DFT results

Calculations on an O atom (bonded to 2 In, 1 Ga and 1 Zn; 2.47 Å from the defect) at interstitial H (charge -1; as a hydroxyl; nearest metals Ga at 2.4 Å, In at 2.5 Å, In at 2.6 Å, Zn at 2.7 Å and In at 3.0 Å) in amorphous In-Ga-Zn oxide (In:Ga:Zn = 2:1:1) with r2SCAN meta-GGA (remark: such values missed their lab check; a learned potential made the glass; it may ionize in a larger cell; metals trap two of the electrons, and in HSE06 such forms are almost never as stable as charge +1) yield a ¹⁷O quadrupolar coupling constant C_Q of 2.06 MHz and an EFG asymmetry parameter η of 0.78.

Calculations on an O atom (bonded to 2 Ga and 1 Zn at 1.84 to 2.03 Å) in a-GaZnO (Ga:Zn = 2:1) (pristine, quenched model 1) with HSE06 on r2SCAN geometries (remark: such values missed their lab check; a learned potential made the glass) yield a ¹⁷O quadrupolar coupling constant C_Q of 5.61 MHz.

Calculations on an O atom (bonded to 1 Ga and 3 Zn; to 1 Ga and 2 Zn without the defect; 2.78 Å from the defect) at an O vacancy (charge +2; the missing O was bonded to 1 In and 3 Zn; nearest metals Zn at 2.1 Å, In at 2.2 Å, Zn at 2.7 Å, Zn at 2.8 Å and Ga at 3.3 Å) in amorphous InGaZnO4 with a low mass density of 5.53 g cm⁻³ with r2SCAN meta-GGA (remark: such values missed their lab check; a learned potential made the glass) yield a ¹⁷O quadrupolar coupling constant C_Q of 2.58 MHz and an EFG asymmetry parameter η of 0.43.

With LAK on r2SCAN geometries, we obtain for an O atom (bonded to 2 In and 1 Ga at 1.86 to 2.09 Å) in amorphous 1:1:2 indium-gallium-zinc oxide (pristine, quenched model 3) (remark: such values missed their lab check; a learned potential made the glass) a ¹⁷O quadrupolar coupling constant C_Q of 4.88 MHz.

Calculations on an O atom (bonded to 2 Ga and 1 Zn; 3.20 Å from the defect) at interstitial H (charge +1; as a hydroxyl; nearest metals Ga at 2.3 Å, Ga at 2.5 Å, Zn at 2.6 Å, In at 2.7 Å and Zn at 3.2 Å) in amorphous 2:2:1 indium-gallium-zinc oxide with HSE06 on r2SCAN geometries (remark: such values missed their lab check; a learned potential made the glass) yield a ¹⁷O quadrupolar coupling constant C_Q of 5.14 MHz.

Calculations on an O atom (bonded to 1 In and 3 Zn at 1.96 to 2.08 Å) in a-InZnO (In:Zn = 1:3) (pristine, quenched model 1) with r2SCAN with semicore states (remark: such values missed their lab check; a learned potential made the glass) yield a ¹⁷O quadrupolar coupling constant C_Q of 2.76 MHz.

Calculations on an O atom (neighbours Zn at 1.93 Å (which has 5 O), Zn at 1.94 Å (3 O), Zn at 2.03 Å (5 O), In at 2.17 Å (6 O); 3.0 Å from the defect) at an O vacancy holding one H (charge -1; as H on metal; the missing O was bonded to 4 Zn; nearest metals Zn at 1.8 Å, Zn at 1.9 Å, Zn at 2.4 Å, Zn at 2.6 Å and Zn at 3.2 Å) in a-InZnO (In:Zn = 1:5) with r2SCAN meta-GGA (remark: such values missed their lab check; a learned potential made the glass; it may ionize in a larger cell; metals trap two of the electrons, and in HSE06 such forms are almost never as stable as charge +1) yield a ¹⁷O quadrupolar coupling constant C_Q of -1.71 MHz and an EFG asymmetry parameter η of 0.81.

With r2SCAN with semicore states, we obtain for an O atom (bonded to 1 Ga and 3 Zn at 1.91 to 2.05 Å) in amorphous 2:1:2 indium-gallium-zinc oxide (pristine, quenched model 2) (remark: such values missed their lab check; a learned potential made the glass) a ¹⁷O quadrupolar coupling constant C_Q of -1.35 MHz.

With HSE06 on r2SCAN geometries, we obtain for an O atom (bonded to 2 In and 2 Zn; 3.39 Å from the defect) at an O vacancy holding one H (charge -1; as H on metal; the missing O was bonded to 2 In, 1 Ga and 1 Zn; nearest metals Ga at 2.1 Å, In at 2.1 Å, Zn at 2.4 Å, In at 2.5 Å and In at 3.6 Å) in amorphous In-Ga-Zn oxide (In:Ga:Zn = 3:2:1) (remark: such values missed their lab check; a learned potential made the glass; metals trap two of the electrons, and in HSE06 such forms are almost never as stable as charge +1; includes a lasting rearrangement of the glass; the sign means little, as η is near 1) a ¹⁷O quadrupolar coupling constant C_Q of -1.51 MHz.

With LAK on r2SCAN geometries, we obtain for an O atom (bonded to 1 In and 2 Zn; 3.73 Å from the defect) at an O vacancy (charge 0; the missing O was bonded to 1 In and 2 Zn; nearest metals In at 1.7 Å, Zn at 1.7 Å, Zn at 2.6 Å, In at 3.5 Å and In at 3.6 Å) in amorphous In-Zn oxide (In:Zn = 5:1) (remark: such values missed their lab check; a learned potential made the glass) a ¹⁷O quadrupolar coupling constant C_Q of 4.28 MHz.

With LAK on r2SCAN geometries, we obtain for an O atom (bonded to 1 Ga and 3 Zn at 1.86 to 2.08 Å) in amorphous In-Ga-Zn oxide (In:Ga:Zn = 2:1:3) (defect-free, quenched sample 1) (remark: such values missed their lab check; a learned potential made the glass) a ¹⁷O quadrupolar coupling constant C_Q of 2.48 MHz.

Calculations on an O atom (bonded to 2 In and 1 Zn; 2.79 Å from the defect) at interstitial H (charge -1; as a hydroxyl; nearest metals Zn at 2.5 Å, Zn at 2.6 Å, In at 2.7 Å, In at 2.8 Å and Zn at 2.9 Å) in amorphous 1:1:4 indium-gallium-zinc oxide with r2SCAN meta-GGA (remark: such values missed their lab check; a learned potential made the glass; it may ionize in a larger cell; metals trap two of the electrons, and in HSE06 such forms are almost never as stable as charge +1) yield a ¹⁷O quadrupolar coupling constant C_Q of 3.62 MHz and an EFG asymmetry parameter η of 0.32.

Calculations on an O atom (bonded to 3 Ga; 3.67 Å from the defect) at an O vacancy (charge +2; the missing O was bonded to 3 Ga; nearest metals Ga at 2.0 Å, Ga at 2.1 Å, Ga at 2.7 Å, Ga at 3.0 Å and Ga at 3.0 Å) in amorphous form of Ga2O3 with HSE06 on r2SCAN geometries (remark: such values missed their lab check; a learned potential made the glass) yield a ¹⁷O quadrupolar coupling constant C_Q of 3.02 MHz.

Calculations on an O atom (bonded to 3 In; 2.37 Å from the defect) at interstitial H (charge +1; as a hydroxyl; nearest metals In at 2.5 Å, In at 2.8 Å, In at 2.9 Å, In at 3.1 Å and In at 3.1 Å) in amorphous 3:1:1 indium-gallium-zinc oxide with LAK on r2SCAN geometries (remark: such values missed their lab check; a learned potential made the glass) yield a ¹⁷O quadrupolar coupling constant C_Q of 5.66 MHz.

With r2SCAN meta-GGA, we obtain for an O atom (bonded to 2 Ga and 1 Zn at 1.82 to 1.92 Å) in amorphous 1:3:2 indium-gallium-zinc oxide (pristine, quenched model 3) (remark: such values missed their lab check; a learned potential made the glass) a ¹⁷O quadrupolar coupling constant C_Q of 4.88 MHz and an EFG asymmetry parameter η of 0.46.

Calculations on an O atom (bonded to 1 In and 2 Ga; 3.19 Å from the defect) at an O vacancy holding one H (charge -1; as H on metal; the missing O was bonded to 2 In and 1 Zn; nearest metals In at 1.7 Å, In at 2.1 Å, Zn at 2.1 Å, In at 3.4 Å and In at 3.5 Å) in amorphous 4:2:3 indium-gallium-zinc oxide with r2SCAN meta-GGA (remark: such values missed their lab check; a learned potential made the glass; metals trap two of the electrons, and in HSE06 such forms are almost never as stable as charge +1) yield a ¹⁷O quadrupolar coupling constant C_Q of 5.58 MHz and an EFG asymmetry parameter η of 0.29.